First-principles data

compound	space group	method	calculated minimum direct energy gap [eV]
orthorhombic Pb2Ti7SnO20	Cmm2	HSE06	2.52
monoclinic Na2SnS3	C2/m	HSE06	2.77
orthorhombic germanium monoxide	Pca2_1	HSE06	2.74
orthorhombic CuHgSBr	Pbam	HSE06	1.64
NaLuO2	Fd-3m	HSE06	5.64
orthorhombic Li2BaI4	Cccm	HSE06	4.74
tetragonal LuBiO2Cl2	P4mm	HSE06	4.13
Li2HfN2	P-3m1	HSE06	3.86
orthorhombic LaTeCl	Pmmn	HSE06	2.80
Rb2ZrF6	P-3m1	r²SCAN	7.61
rhombohedral AcWN3	R3c	HSE06	1.91
cubic LiPaO3	Pm-3m	HSE06	4.44